## La4IrPd2 (space group C2/m)
DFT-r2SCAN results
(ρλ)_max (worst transport axis): 29.0 ×10⁻¹⁶ Ω m²

## La4CoPdI2 (space group P2/m)
r2SCAN+rVV10 results
number of 5d electrons per lanthanum atom in filled states: 2.1
occupied La 5d band centre relative to E_F: -2.03 eV
number of 4f electrons per lanthanum atom in filled states: 0.2
occupied La 4f band centre relative to E_F: -1.96 eV
number of 3d electrons per cobalt atom in filled states: 7.9
occupied Co 3d band centre relative to E_F: -1.76 eV

## ScSnMoO6 (space group P42nm)
r2SCAN+U results
average Bader charge of Sc: 2.15 e
average Bader charge of Sn: 2.60 e
average Bader charge of Mo: 2.72 e
average Bader charge of O: -1.24 e

## Ag2AuZn8 (space group C2/m)
DFT-r2SCAN results
EFG V_zz (Ag): 7.40 ×10²¹ V/m²
η_Q(Ag): 0.00